Simulation summary

MN15-L gives zinc gallium oxide spinel (at 3 GPa) a calculated Eg^dir of 3.438 eV.

DFT (LDA) predicts that Sr2HfS4 (Pbam) (-1% uniaxial strain along [010]) has a calculated Eg^dir of 1.268 eV.

PBEsol+D3 predicts that monoclinic RbKCaSnO4 (P2/m, No. 10) (ε_biax = -3% in the (001) plane) has a calculated Eg^dir of 2.326 eV.

TASK predicts that tetragonal ordered Si0.5Ge0.1Sn0.4 (I-4m2, No. 119) has a calculated Eg^dir of 0.805 eV.